Computed values

At the LAK on r2SCAN geometries level, Sb-doped 4H-SiC (P6₃mc, 1.56% of C sites substituted, 7.6×10²⁰ cm⁻³) (periodic array of neutral dopants, site beside 4 Si (hexagonal), at the undoped r2SCAN lattice, site symmetry 3m, no spin-orbit coupling) (remark: not checked against measurements; another form is close in energy, and other methods may prefer it; the valence band edge is ill-defined) shows a computed mean energy of the Sb p level in the gap (above the valence band edge) of 0.040 eV, a computed bottom of the Sb p level in the gap (above the valence band edge) of -0.26 eV, a computed top of the Sb p level in the gap (above the valence band edge) of 0.36 eV, an in-gap Sb p-level filling of 100 % and a share on Sb of the Sb p level in the gap of 29 %.